Simulation summary

BeLi4SiO2N2 (#59)
functional: r2SCAN
formation energy per atom: -1.69 eV per atom

SnHg2Cu2Se5 (#123)
functional: r2SCAN+rVV10
formation energy per atom: -0.15 eV per atom

cubic caesium antimonide
functional: an optimally tuned hybrid with spin-orbit coupling
calculated band-gap energy: 1.65 eV
experiment: band gap = 1.6 eV (DO3)

ordered Sc0.6In0.4N (#166)
functional: r2SCAN
formation energy ΔEcp relative to the most competing phases: 84 meV atom⁻¹
cohesive energy (E_coh): 5.35 eV per atom

CuVSi (#62)
functional: r2SCAN
atomic volume: 12.7 Å3/atom

MnMo3 (#129)
functional: r2SCAN
magnetic moment per atom: 0.00 μB per atom

ZnGa2SiAs4 (I-42m), light: sun, lifetime: 1, gap: HSE06, bands: semilocal
functional: HSE06, with r2SCAN's spin-orbit correction
calculated energy gap of the cell's light-absorbing material: 1.60 eV

ordered Cd0.4Zn0.6O (#156)
functional: r2SCAN
theoretical density: 6.74 g/cm^3
formation energy ΔEcp relative to the most competing phases: 23 meV atom⁻¹
cohesive energy (E_coh): 3.54 eV per atom
total density of states (TDOS) at EF: 0.04 per eV per atom